Simulation summary

| compound | symmetry | functional | m_h* (∥ layers) [m_e] | hole density-of-states effective mass [m_e] | effective density of states in the valence band at room temperature [cm^-3] | energy offset ΔE to the next same-spin valence band [eV] | magnitude of the VBM offset between spin channels [eV] |
|---|---|---|---|---|---|---|---|
| C₄H₆CuO₅ | Pmn2₁ | r2SCAN+rVV10 | 13 | 11 | 8.6e+20 | 0.00 | 0.05 |
| Bi1 Cr1 O4 | P2₁/c | r2SCAN+U+rVV10 | 2.7 | 3.7 | 1.8e+20 | 0.00 | 1.56 |
| Cl6 Cr1 Sc1 | C2 | r2SCAN+U+rVV10 | 5.1 | 5.1 | 2.9e+20 | 0.09 | 0.29 |
| Br1 Cl7 V3 | Cm | r2SCAN+U+rVV10 | 8.1 | 8.9 | 6.7e+20 | 0.33 | 1.99 |
| C₁₄H₂₈CoNa₂O₂₀ | P-1 | r2SCAN+U+rVV10 | 5.1 | 5.6 | 3.3e+20 | 0.10 | 0.04 |
| Cl6 Fe1 U1 | C2/m | r2SCAN+U+rVV10 | 16 | 13 | 1.2e+21 | 0.00 | 1.38 |
| F6 Hg3 S2 V1 | C2/m | r2SCAN+U+rVV10 | 3.4 | 4.8 | 2.7e+20 | 1.22 | 1.24 |
| Cr2 F12 Mg1 | P-1 | r2SCAN+U+rVV10 | 7.1 | 8.1 | 5.8e+20 | 0.01 | 1.48 |
| LiVP2Se6 | C2 | r2SCAN+rVV10 | 1.5 | 1.3 | 3.9e+19 | 0.43 | 0.72 |
| Br6 Np1 Y1 | C2 | r2SCAN+rVV10 | 22 | 7.4 | 5e+20 | 0.08 | 1.96 |
| H2 I2 Mn1 | C2/m | r2SCAN+U+rVV10 | 1.3 | 3.7 | 1.8e+20 | 0.00 | 0.52 |
| Eu1 H4 N1 O8 S2 | P2₁/c | r2SCAN+rVV10 | 12 | 8.3 | 6e+20 | 0.00 | 0.08 |
| CuPdF4 | P21/c | r2SCAN | 12 | 6.1 | 3.8e+20 | 0.00 | 0.03 |
| Co1 F4 Sn1 | C2 | r2SCAN+U | 4.5 | 5.8 | 3.5e+20 | 0.11 | 0.02 |
| Br2 F2 U1 | C2/m | r2SCAN+rVV10 | 21 | 11 | 9.7e+20 | 0.01 | 1.22 |
| Br2 Cr2 S1 Se1 | Pmm2 | r2SCAN+rVV10 | 0.44 | 1.3 | 3.6e+19 | 0.18 | 0.17 |
| Co1 Mn2 O6 | C2/m | r2SCAN+U+rVV10 | 2.8 | 2.9 | 1.2e+20 | 0.08 | 0.20 |
| Br2 Cr1 O2 V1 | Pmm2 | r2SCAN+U+rVV10 | 2.3 | 2.0 | 7.1e+19 | 0.23 | 1.13 |
| Gd1 I6 In1 | C2 | r2SCAN+rVV10 | 2.2 | 1.3 | 3.9e+19 | 0.03 | 0.05 |
| InCmCl6 | C2 | r2SCAN+rVV10 | 6.3 | 2.4 | 9.6e+19 | 0.11 | 0.52 |
| C18H18Eu2N2O22 | P-1 | r2SCAN+rVV10 | 6.1 | 5.2 | 3e+20 | 0.05 | 0.13 |
| F6 In1 Pt1 | C2/m | r2SCAN+rVV10 | 5.4 | 6.4 | 4.1e+20 | 1.12 | 0.97 |
| Br12 V2 W1 | C2/m | r2SCAN+U+rVV10 | 1.9 | 1.2 | 3.2e+19 | 0.26 | 0.35 |
| Br6 Ge2 V1 | C2/m | r2SCAN+U+rVV10 | 1.4 | 0.98 | 2.4e+19 | 0.40 | 0.78 |
| TlMnGe2Br8 | P-1 | r2SCAN+U+rVV10 | 1.0 | 1.0 | 2.7e+19 | 0.24 | 0.11 |
| Bi1 Cr1 Se3 | P2₁/m | r2SCAN+rVV10 | 0.71 | 1.1 | 2.9e+19 | 0.68 | 0.01 |
| Cl12 Mn5 Pb1 | C2/m | r2SCAN+U+rVV10 | 4.8 | 6.8 | 4.4e+20 | 0.00 | 0.12 |
| Nb1 P2 Se6 | P1 | r2SCAN+rVV10 | 3.0 | 4.6 | 2.5e+20 | 0.73 | 0.72 |
| Sc2OBr2 | C2/m | r2SCAN+rVV10 | 1.7 | 3.2 | 1.4e+20 | 0.60 | 0.32 |
| Cl6 Cu1 Pu1 | C2/m | r2SCAN+rVV10 | 1.4 | 5.9 | 3.6e+20 | 0.34 | 0.34 |
| Al1 Cr1 Se3 | Cmc2₁ | r2SCAN+rVV10 | 2.0 | 1.3 | 3.9e+19 | 0.00 | 0.09 |
| C₁₂H₈CuN₄O₂ | P2₁ | r2SCAN+rVV10 | 9.8 | 5.8 | 3.5e+20 | 0.09 | 0.06 |